Calculated properties

Q: What does DFT-PBEsol give for NbZnGa (1 0 0) (space group P4/nmm) (slab thickness = 5.5 Å)?
A: The vacuum work function is 4.50 eV.

Task: estimate the SG4 result for Ru-site Cu in modified-fluorite ruthenium dioxide (1 of 8 replaced).
Answer: density of states N(E) averaged over approximately E_F ± 0.4 eV 0.582 states/eV per atom

Q: What does DFT-HSE06 give for Mg-site Na in MgV2O4 (space group I41/amd) (1 of 4 replaced) (remark: not the ground state; doubtful: it includes the strain energy of another functional's geometry)?
A: The ΔE_sub is 2.55 eV.

Q: What does WC give for ordered Sr0.5Ca0.5Si2 (space group P-3m1)?
A: The density of states N(E) averaged over approximately E_F ± 0.4 eV is 0.210 states/eV per atom.

Task: estimate the SOGGA result for neutral N at an interstitial site in Ag2Cu7 (space group C2/m) (supercell of 27 atoms, under silver-rich conditions) (remark: doubtful: it includes the strain energy of another functional's geometry).
Answer: formation energy 1.26 eV

Task: estimate the rMS-RPBEl result for Mg5MnPt6 (space group Immm).
Answer: density of states N(E) averaged over approximately E_F ± 0.4 eV 0.243 states/eV per atom, spin polarisation in the vicinity of the Fermi level -2.08 % and largest local spin magnetic moment μ_spin 4.037 μB

Q: What does DFT (LDA) give for PdNiSn4 (0 1 0) (space group P21/c) (slab thickness = 10.4 Å)?
A: The vacuum work function is 4.45 eV.

Task: estimate the r2SCAN+SOC result for Hf2Rh2Au (space group P4/mbm) (remark: doubtful: it includes the strain energy of another functional's geometry).
Answer: enthalpy of formation -0.78 eV/atom

Task: estimate the SevenNet-l3i5 (machine-learned potential) result for the (110) surface of BaCa3Ge2 (space group Pmc21) (8.6 Å film).
Answer: surface energy 0.38 J/m2

Task: estimate the DFT-HSE06 result for Sc3HfCu2 (1 1 0) (space group P4mm) (slab thickness = 4.5 Å).
Answer: magnetic moment per atom 0.17 Bohr magnetons per atom

Task: estimate the DFT-PBEsol result for NiSb7Te6 (space group P1) (middle pair).
Answer: d_min(Ni–Ni) 4.143 Å

Q: What does PET-MAD-S 1.6 (machine-learned potential) give for scandium(III) sulfide (0 0 1) (space group Fddd) (slab thickness = 10.9 Å)?
A: The surface energy is 0.62 J/m2.